{"compound": "beta-silicon nitride", "space_group": "P6_3/m, #176", "system": "Si-site Hg, in the q = -2 charge state", "method": "r²SCAN", "remark": "such values missed their lab check", "initial-state N 1s binding-energy shift from the perfect crystal (one atom 2.1 Å from the defect's centre, the lower in value of 2 sorts there) [eV]": -2.34, "initial-state N 1s binding-energy shift from the perfect crystal (mean over 2 atoms 2.1 Å from the defect's centre, the higher in value of 2 sorts there) [eV]": -2.24, "initial-state N 1s binding-energy shift from the perfect crystal (one atom 2.2 Å from the defect's centre) [eV]": -2.34, "initial-state N 1s binding-energy shift from the perfect crystal (one atom 3.1 Å from the defect's centre) [eV]": -0.87, "initial-state N 1s binding-energy shift from the perfect crystal (one atom 3.2 Å from the defect's centre) [eV]": -0.82, "initial-state N 1s binding-energy shift from the perfect crystal (one atom 3.4 Å from the defect's centre) [eV]": -0.81}
{"compound": "CaPdSn", "space_group": "Pnma, #62", "system": "after r2SCAN structural relaxation, unit cell with b < a < c", "method": "HSE", "product ρλ of resistivity and mean free path (constant mean free path, along a) [×10⁻¹⁶ Ω m²]": 29.7, "product ρλ of resistivity and mean free path (constant mean free path, along b) [×10⁻¹⁶ Ω m²]": 17.9, "product ρλ of resistivity and mean free path (constant mean free path, along c) [×10⁻¹⁶ Ω m²]": 17.6, "product ρλ of resistivity and mean free path (constant mean free path, from the conductivity's mean over directions) [×10⁻¹⁶ Ω m²]": 20.5}
{"compound": "indium gallium oxide (amorphous, 3 In per 1 Ga)", "system": "O atom (bonded to 3 In; 2.87 Å from the defect) at interstitial H (charge -1; as H on metal; nearest metals In at 1.8 Å, In at 2.0 Å, Ga at 3.3 Å, Ga at 3.4 Å and Ga at 3.5 Å)", "method": "LAK on r²SCAN geometries", "remark": "such values missed their lab check; a learned potential made the glass; usually not the lowest form at this charge; includes a lasting rearrangement of the glass", "quadrupole coupling C_Q of ¹⁷O [MHz]": 4.01}
{"compound": "H-passivated Si0.25Ge0.75(001)-2×1, except at the reaction site", "system": "reaction Cl* + H* → HCl(g) (recombinative desorption) at the two atoms of one dimer (Si-Cl and Si-H), A = 2.51 nm² per surface cell", "method": "r²SCAN+rVV10", "remark": "not checked against measurements; one random arrangement of the alloy", "reaction energy (to the separated products) [eV]": 3.01, "reaction energy (to the adsorbed products, before desorption) [eV]": 2.74, "desorption energy of the gaseous product [eV]": 0.28}
{"compound": "a free-standing (100) film of 8 cation layers cut from rock salt (Fm-3m) MgO", "system": "2×2 cell, with 1 NH3 taken up on each face per 35 Å² cell", "method": "r²SCAN+rVV10", "remark": "not checked against measurements", "mean bond length in cation layer 1 (counted from the surface, mean of both faces) [Å]": 2.098, "mean bond length in cation layer 2 (counted from the surface, mean of both faces) [Å]": 2.098, "mean bond length in cation layer 3 (counted from the surface, mean of both faces) [Å]": 2.094, "mean bond length in cation layer 4 (counted from the surface, mean of both faces) [Å]": 2.094}
{"compound": "baddeleyite (zirconia)", "system": "F–Si defect pair (F_{i}–Si_{Zr}), lowest-energy structure taken separately for each charge", "method": "DD-r²SCAN", "remark": "not checked against measurements", "lowest principal value of the elastic dipole (positive if it expands the crystal) (charge -1, Fermi level at the valence band top) [eV]": 13.8, "middle principal value of the elastic dipole (positive if it expands the crystal) (charge -1, Fermi level at the valence band top) [eV]": 20.5, "highest principal value of the elastic dipole (positive if it expands the crystal) (charge -1, Fermi level at the valence band top) [eV]": 21.2}
{"compound": "N_O in amorphous In-Ga oxide (In:Ga = 1:5)", "system": "in place of an O atom that was bonded to Ga at 1.83 and 1.85 Å and In at 2.13 Å, Fermi level at the bottom of the conduction band, with 1/2 N2 and 1/2 O2 as references", "method": "r²SCAN", "remark": "a learned potential made the glass; not checked against measurements, and a related check on crystals missed; one site in one model", "formation energy (charge +1) [eV]": 6.10, "formation energy (charge -1) [eV]": 3.81}
{"compound": "a 3-atom W cluster on fluorinated α-Al2O3(0001), with 15.3 bridging F per nm²", "system": "unreacted with the surface", "method": "r²SCAN+rVV10", "remark": "this method missed its lab check; the flat form isn't level", "energy of the heaped or upright form less the flat-lying form [eV]": 0.00}
{"compound": "loss of one H atom from adsorbed CCOH to the Ru(10-15) surface, leaving CCO* and H*", "method": "optB88-vdW//rev-vdW-DF2", "remark": "not checked against measurements", "reaction energy (each species adsorbed separately) [eV]": -0.36}
{"compound": "Ni2Al3", "space_group": "P-3m1", "system": "off-center N on Ni's site", "method": "r²SCAN", "relaxation volume (180-site supercell) [Å³]": -0.5, "distance from the defect atom to the nearest Al atom [Å]": 1.81, "displacement of the N defect atom from the center of its site [Å]": 0.96, "Bader charge of the N defect atom [e]": -2.50}
{"compound": "MoCl5 adsorbed on bare Si(100), with buckled dimers (p(2×2))", "system": "coverage 0.85 per nm², reacted: split into MoCl3 (on Si) and 2 × Cl (on Si), 2 Mo-Cl bonds opened", "method": "rev-vdW-DF2//r²SCAN+rVV10", "remark": "the same calculation in r2SCAN+rVV10 missed its lab check; other products may be lower", "reactive adsorption energy from the gas (negative if exothermic) [eV]": -4.86}
{"compound": "Si0.5Ge0.5(100)-(2×1) with the dangling bond of every dimer atom saturated by one H", "system": "C atom (in C2H5Zn; bonded to 2 H, C and Zn) of reacted ZnEt2 (split into C2H5Zn (on Ge) and C2H5 (on Si)), adsorbate coverage of 0.82 per nm²", "method": "PBEsol ΔSCF on r²SCAN+rVV10 geometries", "remark": "not checked against measurements; one random arrangement of the alloy; other products may be lower; a charge-transfer final state, so the main line may lie higher", "core-level C 1s binding-energy shift (relative to C bonded to 2 H, C and Zn in gaseous ZnEt2) [eV]": -0.90}
{"compound": "gaseous SiCl2(NHMe2)⁺", "system": "doublet, cation of: dichloro(dimethylamine)silicon", "method": "ωB97X-D3(BJ)", "Si-Cl distance (center to ligand) [Å]": 2.007, "Si-N distance [Å]": 1.886, "Cl-Si-Cl angle [degrees]": 115, "smallest Cl-Si-N angle [degrees]": 104, "largest Cl-Si-N angle [degrees]": 105}
{"compound": "an isolated pair of neutral Sc and Re atoms", "system": "lowest electronic state found, the interaction energy over the bare nuclei's repulsion", "method": "scalar-relativistic r²SCAN", "remark": "not checked against measurements; lacks spin-orbit coupling, which matters here", "screening function (1 Å apart)": 0.00573, "screening function (1.1 Å apart)": 0.00380, "screening function (1.2 Å apart)": 0.00247, "screening function (1.3 Å apart)": 0.00154, "screening function (1.4 Å apart)": 0.000902, "screening function (1.5 Å apart)": 0.000484}
{"compound": "electron-induced heterolytic cleavage PbS2 → PbS⁺ + S⁻ in the gas phase", "method": "r²SCAN-D4//ωB97X-D3(BJ)", "remark": "not checked against measurements", "thermochemical threshold energy at 0 K [eV]": 8.58}
{"compound": "gaseous CF3O⁺", "system": "triplet, much stretched, cation of: trifluoromethoxy radical", "method": "ωB97X-D3(BJ)", "remark": "DFT may falsely share the charge between the ion's pieces", "Hirshfeld charge on each F atom [e]": 0.09, "Hirshfeld charge on the C atom [e]": 0.44, "Hirshfeld charge on the O atom [e]": 0.28, "Hirshfeld spin population on each F atom": 0.00, "Hirshfeld spin population on the C atom": 0.01, "Hirshfeld spin population on the O atom": 2.00}
{"compound": "bare W(110) slab", "system": "reaction [C2H5O]* + Ru(tmm)(CO)3 → [C2H5O]Ru(tmm)(CO)2* + CO (Ru(tmm)(CO)3 = tricarbonyl(trimethylenemethane)ruthenium) at a full inhibitor layer of ethanol (bound by EtOH → C2H5O* + ½ H2; 6.7 per nm²), less one molecule per cell,, A = 1.48 nm² per cell", "method": "rev-vdW-DF2//r²SCAN+rVV10", "remark": "not checked against measurements; from a constrained structure, not a true saddle; the reference layer relaxed to a lower form", "transition-state energy (relative to the separated reactants) [eV]": 4.17, "activation barrier (from the adsorbed state) [eV]": 4.41}
{"compound": "aqueous cleavage of the P-O bond of [PH(O)2-OPH(O)2]²⁻ by water", "system": "pure water, 3 explicit water molecules added, via the associative pathway", "method": "PBE0-D3(BJ)/SMD//B3LYP-D4", "remark": "this method missed its lab check; continuum solvation is poor at so high a charge", "Gibbs energy barrier at 25 °C (largest rise from the reactants or any minimum reached first) [kJ/mol]": 129.2, "log10 of the Eyring rate per bond in s⁻¹ (25 °C, in pure water)": -9.8}
{"compound": "polar orthorhombic (Pca21) Hf0.5Zr0.5O2 with Y on 6.25% of the cation sites and compensating vacancies on 1.56% of the O sites", "system": "biaxially strained (+1%) (111) film, single Hf15Zr15Y2O63 SQS, coherent polarization reversal through the tetragonal structure", "method": "GGA-PBEsol", "remark": "the same calculation in r2SCAN+rVV10 missed its lab check; real films switch at far lower fields", "intrinsic coercive field from the path's steepest slope (forward) [MV/cm]": 10.7, "intrinsic coercive field from the path's steepest slope (backward) [MV/cm]": 8.4}
{"compound": "a-SiO2 (4.1 OH/nm²)", "system": "reaction O-H* + SiMe2(nBu)(NMe2) → O-SiMe2(nBu)* + HNMe2 (SiMe2(nBu)(NMe2) = butyl(dimethylamino)dimethylsilane), A = 1.45 nm² per cell", "method": "r²SCAN+rVV10", "remark": "this method missed its lab check on barriers; one patch of a glass that a learned potential made; the slab has a lower form", "activation barrier (from the adsorbed state) [eV]": 0.55, "transition-state energy (relative to the separated reactants) [eV]": -0.66}
{"compound": "metathesis reaction ZnCl2 + Si2H6 → ZnHCl + SiH3SiH2Cl in the gas phase", "method": "transition-state theory with Eckart tunneling on r²SCAN-D4//ωB97X-D3(BJ)", "remark": "not checked against measurements", "log10 of the rate constant in cm³ molecule⁻¹ s⁻¹ (100 °C, high-pressure limit)": -25.0, "log10 of the rate constant in cm³ molecule⁻¹ s⁻¹ (200 °C, high-pressure limit)": -22.5, "log10 of the rate constant in cm³ molecule⁻¹ s⁻¹ (300 °C, high-pressure limit)": -20.9, "log10 of the rate constant in cm³ molecule⁻¹ s⁻¹ (400 °C, high-pressure limit)": -19.7}
{"compound": "Zr3Al", "space_group": "Pm-3m", "system": "0.2 at.% excess Al", "method": "PBEsol + transition-state theory with r²SCAN vibrations", "remark": "the same calculation in r2SCAN missed its lab check on diffusion in compounds; leaves out a mechanism that could be faster; a lower path may exist", "Arrhenius activation energy at 300 °C of the net-transport (not tracer) diffusivity of whole formula units [eV]": 2.89, "log10 of the net-transport (not tracer) diffusivity of whole formula units in cm²/s at 100 °C": -42.0, "log10 of the net-transport (not tracer) diffusivity of whole formula units in cm²/s at 300 °C": -28.3, "log10 of the net-transport (not tracer) diffusivity of whole formula units in cm²/s at 400 °C": -24.5}
{"compound": "amorphous SiOCN with 11% H (modelled as Si40O40N18C10H14)", "system": "reaction Si-N + HF → Si-F + H-N of one molecule with one Si-N bond, at one 1.72 Å bond picked as typical, with the attacked Si bonded to 2 O and 2 N, and the leaving N to 3 Si at angles of 122° and 127° to the bond", "method": "r²SCAN+rVV10", "remark": "the glass is a bond-switching model; the attacked bond doesn't fully break", "zero-point correction to the transition-state energy (relative to the free gas and the empty glass) [eV]": -0.01, "zero-point correction to the reaction energy (from the free gas and the empty glass) [eV]": 0.13}
{"compound": "the gas-phase dissociation InMeI2 → InMeI + I", "method": "PBE0-D3(BJ)//ωB97X-D3(BJ)", "remark": "not checked against measurements", "bond dissociation energy at 0 K [eV]": 2.83}